Within r2SCAN meta-GGA, the Fe₄Ti₂O₉(110) surface [Cc] is found to have a surface formation energy of 1.16 J/m^2.